{"compound": "HF attack on a Si(OH)3-OSiH3 cluster representing SiO2 with Si–O bond rupture in aqueous medium", "system": "no further explicit waters, etchant at 1 mol/L, associative path", "method": "r2SCAN-D4/SMD//B3LYP-D4", "remark": "this method missed its lab check; the change with temperature is unreliable", "log10 of the per-bond transition state theory rate in s⁻¹ at 80 °C in 1 M etchant": -1.5}
{"compound": "B4 ZnO", "system": "complex of oxygen-site nitrogen and oxygen-site nitrogen, charge -1, spin 1/2, about Cs symmetry, nucleus: N with 4 Zn at 1.93 to 1.96 Å, part of the defect and with the most spin, mean of 2 alike", "method": "HSE06", "¹⁴N isotropic hyperfine coupling constant [MHz]": 19.3, "¹⁴N anisotropic hyperfine constant b (A∥ = a + 2b) [MHz]": 19.4, "¹⁴N nuclear quadrupole coupling constant [MHz]": 3.20, "EFG asymmetry parameter η": 0.05, "Voronoi spin population of the atom [electrons]": 0.398, "PAW-sphere s spin population of the atom [electrons]": 0.012}
{"compound": "amorphous oxide with a metal composition of In:Ga:Zn = 2:3:1", "system": "O atom (bonded to 2 In and 1 Ga; 2.86 Å from the defect) at interstitial H (charge +1; as a hydroxyl; nearest metals Ga at 2.6 Å, In at 2.6 Å, Ga at 2.7 Å, In at 2.8 Å and In at 3.0 Å)", "method": "HSE06 on r2SCAN geometries", "remark": "such values missed their lab check; a learned potential made the glass", "¹⁷O C_Q [MHz]": 4.88}
{"compound": "two-atom system of uncharged Na and Si in free space", "system": "collision treated classically, repulsive wall only, lowest state found, as a function of relative translational energy", "method": "scalar-relativistic Hartree-Fock", "remark": "not checked against measurements", "diffusion cross section at 100 eV [Å²]": 2.37, "diffusion cross section at 300 eV [Å²]": 1.34, "diffusion cross section at 1000 eV [Å²]": 0.563, "diffusion cross section at 3000 eV [Å²]": 0.223}
{"compound": "a-InGaZnO4 model prepared by cooling at 270 K/ps", "system": "O atom (bonded to 1 In, 1 Ga and 1 Zn at 1.84 to 2.13 Å) (the higher in coupling of 2 such), defect-free quenched configuration #5", "method": "LAK on r2SCAN geometries", "remark": "such values missed their lab check; a learned potential made the glass", "¹⁷O C_Q [MHz]": 5.18}
{"compound": "amorphous oxide with a metal composition of In:Ga:Zn = 2:1:2", "system": "O atom (bonded to 2 In and 1 Zn at 1.89 to 2.12 Å), defect-free quenched configuration #1", "method": "r2SCAN with semicore states", "remark": "such values missed their lab check; a learned potential made the glass", "¹⁷O C_Q [MHz]": 5.67}
{"compound": "MgSiO3 in non-crystalline form", "system": "reaction Mg-O + H2O → Mg-OH + H-O of one molecule with one Mg-O bond, for cleavage of one typical Mg–O bond of length 2.35 Å, Mg center bound to 6 O, departing O bound to 1 Si and 3 Mg, angles at O of 79°, 113° and 126° to the bond", "method": "PBE0-D3(BJ) on r2SCAN+rVV10 geometries", "remark": "a learned potential made the glass; the molecule falls apart with no barrier", "calculated product-state energy gap of the cell at the Gamma point [eV]": 6.31}
{"compound": "bare Mo(110)", "system": "ordered monolayer of the phosphonic acid C2H7O3P (R-PO(OH)2 → RPO3H* + ½ H2, R = ethyl), 4.77 molecules per nm², 1 per cell", "method": "rev-vdW-DF2", "average number of bonds between adsorbate and surface, N_b [per molecule]": 3, "average adsorbate–substrate bond length d(O–Mo) [Å]": 2.27}
{"compound": "C substituting for Si at the Σ3 (112)[1-10] symmetric tilt grain boundary in fluorite CoSi2", "system": "one solute atom per 1.04 nm²", "method": "PBEsol", "remark": "not checked against measurements; the fracture surfaces are metastable", "ΔW_sep per solute atom (Rice-Wang), solute at the most stable site of either fracture surface, negative for embrittlement [eV]": -1.32}
{"compound": "amorphous In-Zn oxide (In:Zn = 1:3)", "system": "Zn atom (bonded to 4 O at 1.95 to 2.04 Å) (the higher in coupling of 2 such), defect-free, quenched sample 1", "method": "HSE06 on r2SCAN geometries", "remark": "such values missed their lab check; a learned potential made the glass", "⁶⁷Zn NMR quadrupolar coupling parameter C_Q [MHz]": 45.8}
{"compound": "bare Cu(111)", "system": "Cl atom (in ClIn; bonded to In) of reacted InCl3 (split into ClIn (on Cu) and 2 × Cl (on Cu)), coverage 1.14 per nm²", "method": "r2SCAN ΔSCF on r2SCAN+rVV10 geometries", "remark": "not checked against measurements; other products may be lower", "initial-state part of BE(Cl 2p3/2) + Φ(adsorbate-free surface) − BE(2p3/2 of In-bonded Cl in InCl3 gas) [eV]": -0.78}
{"compound": "structural model 2 of SiO2 on (001)-oriented Si", "system": "Si atom (bonded to 1 O at 1.65 Å and 3 Si at 2.33 to 2.50 Å; 2.5 Å from the defect's centre; 2.4 Å into the Si from the interface) at interstitial H (charge -1; at the interface) in a stack", "method": "r2SCAN ΔSCF on HSE06 geometries", "remark": "atoms' shifts narrowly missed their lab check; one small model of the interface; the frozen core made Si's shifts 12% too large in test molecules", "Si 2p core-level shift relative to the same atom in the defect-free structure [eV]": -1.09}
{"compound": "Rh", "space_group": "Fm-3m", "system": "Ga on Rh's site at the intrinsic stacking fault on (111)", "method": "RPBE on r2SCAN geometries", "remark": "not checked against measurements", "segregation energy at the site closest to the fault plane (negative = bound) [eV]": -0.119}
{"compound": "AlN:Mg,Ta (25 and 12.5 cat%, respectively), layered hexagonal structure with the layers fixed flat", "system": "+1% biaxial strain relative to the wurtzite phase's (0001) plane, one Al30Mg12Ta6N48 SQS cell", "method": "HSE06 on r2SCAN+rVV10 geometries", "remark": "not checked against measurements", "total energy relative to the wurtzite-structure film [meV per formula unit]": 165.3}
{"compound": "aqueous equilibrium [Cu(H2O)4]⁺ + C6H6NO6³⁻ ⇌ [Cu(C6H6NO6)(H2O)]²⁻ + 3 H2O", "system": "ligand, in any protonation state: nitrilotriacetate", "method": "r2SCAN-D4/SMD//B3LYP-D4 with no outer waters", "remark": "the same calculation in ωB97M-V/SMD missed its lab check; the method's mean absolute error on like measurements is 8.8 log units", "log10 of the complex formation constant at 25 °C": 19.0}
{"compound": "H2O on the Si/Ti-terminated C54 TiSi2(131) surface (a < b < c setting)", "method": "detailed balance with unit sticking on RPBE//rev-vdW-DF2", "remark": "the same calculation in rev-vdW-DF2 missed its lab check on binding energies", "log10 k_des(200 °C) in s⁻¹": 8.0, "log10 k_des(300 °C) in s⁻¹": 9.2, "log10 k_des(400 °C) in s⁻¹": 10.0}
{"compound": "gaseous Y(vinyl)Cl2⁻", "system": "doublet, anion of: dichloro(vinyl)yttrium", "method": "ωB97X-D3(BJ)", "Hirshfeld charge of the yttrium atom [e]": 0.20, "vinyl ligand charge (Hirshfeld) [e]": -0.39, "Hirshfeld (stockholder) charge of each Cl atom [e]": -0.40, "spin population (Hirshfeld) of the yttrium atom": 0.88, "Hirshfeld spin density on the vinyl ligand": 0.09, "integrated spin density on each Cl atom (Hirshfeld partitioning)": 0.02}
{"compound": "V_O near an interface of Hf0.5Zr0.5O2/SiO2/Si(001)", "system": "0.8 Å into the amorphous SiO2 from interface 3, the second interface of SiO2 with Hf0.5Zr0.5O2, at a site bonded to 1 Hf + 1 Si + 1 Zr, Fermi level at the VBM of Si, against O2 molecules", "method": "r²SCAN", "remark": "one site in one model; not converged with the cell's size; not checked against measurements", "defect formation energy in charge state +2 [eV]": 6.31}
{"compound": "4H-SiC", "space_group": "P6_3mc, hexagonal", "system": "complex of silicon-site germanium and a carbon vacancy defect, 4H polytype, charge +1, spin 1/2, on the hexagonal site of Si and the quasi-cubic site of C, about Cs symmetry, nucleus: Si with 3 C at 1.85 to 1.90 Å, with the most spin, mean of 2 alike", "method": "PBEsol on HSE06 geometries", "remark": "the isotropic part lacks core polarization", "²⁹Si a_iso [MHz]": -122, "²⁹Si anisotropic HFCC A_aniso (A∥ = A_iso + 2A_aniso) [MHz]": -16.0}
{"compound": "β-Si3N4(0001) slab carrying 6.0 OH and 6.0 NH surface groups per nm²", "system": "reaction O-H* + MoO2Cl2 → O-MoO2Cl* + HCl at a full inhibitor layer of bis(dimethylamino)dimethylsilane (bound by SiMe2(NMe2)2 + H* → SiC4H12N* + C2H7N; 2.0 per nm²), supercell area 1.50 nm², p_gas = 10 Pa", "method": "transition-state theory on rev-vdW-DF2//r2SCAN+rVV10", "remark": "not checked against measurements; an unconfirmed saddle; the slab has a lower form; with estimated vibrations", "activation energy for reaction out of the adsorbed state from the Arrhenius equation at 400 °C [eV]": 1.80, "log10(k/s⁻¹) from the adsorbed state at 400 °C": -0.2, "log10(k_rev/s⁻¹) at 400 °C": 7.2, "log10 of the probability of reaction per gas-surface collision at 400 °C": -14.8}
{"compound": "Ca5Au3", "space_group": "I4/mcm, tetragonal", "system": "cell and coordinates from the r²SCAN meta-GGA", "method": "r2SCAN + Boltzmann transport with a constant mean free path", "remark": "this method missed its lab check", "apparent Hall density at T = 295 K based on the magnitude of the average R_H [×10²² cm⁻³]": 1.03, "ratio of Hall mobility to mean free path (in nm) at 295 K [cm² V⁻¹ s⁻¹]": 2.55}
{"compound": "the gas-phase reaction Zr(NMe2)3(OMe) → Zr(NMe2)3 + OMe", "method": "ωB97M(2)//PBE0-D3(BJ)", "remark": "not checked against measurements", "BDE_298 [kJ mol⁻¹]": 482.6}
{"compound": "monoclinic As2Se3", "system": "selenium-site silicon, 4e Wyckoff site, 2 As neighbours, mean distance 2.43 Å", "method": "HSE06", "max. stable charge state q [e]": 2, "lowest stable net charge [e]": -2}
{"compound": "TiN", "space_group": "Fm-3m", "system": "Pt on Ti's site", "method": "optB86b-vdW on r2SCAN geometries", "remark": "not checked against measurements", "heat of solution of platinum (references: bulk Pt and bulk Ti) [eV]": 7.48}